Crystal  Symmetry  System  Method  Surface formation energy [J m⁻²]
(112)-oriented Cu$_3$Si surface  I4/mmm, #139  Cu$_3$Si termination above Cu$_3$Si  r2SCAN  1.16
La6P2Se3S  C2/m  (001) surface, ending in half a plane of S over La  r2SCAN+rVV10  1.21